[r²SCAN, for the best-conducting or the mean polarisation] Cs6Ge7Pt7 in P-6 (remark: above a zero of ε1 at 6.40 eV that is too damped to count): energy of the lowest plasmon for the best-conducting or the mean polarisation = 18.57 eV
[PBEsol] Bi3O11Ti3 in Pn-3, (111) surface plane: work function = 5.78 eV